r2SCAN+rVV10 on rev-vdW-DF2 geometries gives an ordered monolayer of the amine C4H11N (R-NH2 → RNH2*, R = butyl) on clean iridium (111) surface (5.24 × 10¹⁴ molecules/cm², 1 per cell) (remark: not checked against measurements) a work function Φ of the uncoated substrate of 5.64 eV.

rev-vdW-DF2 gives an ordered monolayer of the phosphonic acid C18H39O3P (R-PO(OH)2 → RPO3H* + ½ H2, R = octadecyl) on clean aluminum (111) surface (4.84 × 10¹⁴ molecules/cm², 1 per cell) (remark: not checked against measurements) a work function Φ of the uncoated substrate of 4.32 eV.

optB88-vdW on rev-vdW-DF2 geometries predicts that an ordered monolayer of the sulfonic acid C12H26O3S (R-SO3H → RSO3* + ½ H2, R = dodecyl) on bare Ta(110) (4.35 molecules per nm², 1 per cell) (remark: not checked against measurements; noisy by about 0.05 eV) has a work function Φ of the uncoated substrate of 4.99 eV.

BEEF-vdW on rev-vdW-DF2 geometries gives an ordered monolayer of the thiol C12H26S (R-SH → RS* + ½ H2, R = dodecyl) on bare Cu(110) (3.72 molecules per nm², 1 per cell) (remark: not checked against measurements) a work function Φ of the uncoated substrate of 4.66 eV.

r2SCAN+rVV10 on rev-vdW-DF2 geometries predicts that an ordered monolayer of the thiol C12H23F3S (R-SH → RS* + ½ H2, R = 12,12,12-trifluorododecyl) on clean silver (111) surface (3.97 × 10¹⁴ molecules/cm², 2 per cell) (remark: not checked against measurements) has a work function Φ of the uncoated substrate of 4.55 eV.

optB88-vdW on rev-vdW-DF2 geometries gives an ordered monolayer of the alcohol C12H26O (R-OH → RO* + ½ H2, R = dodecyl) on clean platinum (111) surface (4.28 × 10¹⁴ molecules/cm², 2 per cell) (remark: not checked against measurements; noisy by about 0.05 eV) a work function Φ of the uncoated substrate of 6.00 eV.

optB88-vdW on rev-vdW-DF2 geometries gives an ordered monolayer of the alcohol C4H10O (R-OH → RO* + H*, R = butyl, H* on a surface anion) on bare (110)-oriented RuO2 surface (5.1 × 10¹⁴ molecules/cm², 2 per cell) (remark: not checked against measurements; r2SCAN+rVV10's magnetism here may be an artefact; noisy by about 0.05 eV) a work function Φ of the uncoated substrate of 5.75 eV.

rev-vdW-DF2 gives an ordered monolayer of the phosphonic acid C18H39O3P (R-PO(OH)2 → RPO3H* + ½ H2, R = octadecyl) on clean titanium (0001) surface (3.37 × 10¹⁴ molecules/cm², 1 per cell) (remark: not checked against measurements; r2SCAN+rVV10's magnetism here may be an artefact) a work function Φ of the uncoated substrate of 4.54 eV.

optB88-vdW on rev-vdW-DF2 geometries gives an ordered monolayer of the sulfonic acid C12H26O3S (R-SO3H → RSO3* + ½ H2, R = dodecyl) on bare (110)-oriented RuAl surface (3.99 × 10¹⁴ molecules/cm², 1 per cell) (remark: not checked against measurements; r2SCAN+rVV10's magnetism here may be an artefact; noisy by about 0.05 eV) a work function Φ of the uncoated substrate of 4.92 eV.